Simulation summary

[TASK on r2SCAN geometries] Bi-substituted 3C-SiC (F-43m, 1.56% of the C sublattice, dopant concentration 7.6×10²⁰ cm⁻³), periodic array of neutral dopants, at the undoped r2SCAN lattice, no spin-orbit coupling (remark: the same calculation in HSE06 missed its lab check): conduction-electron optical mass m_opt = 0.315 m0, unscreened plasma frequency = 1.82 eV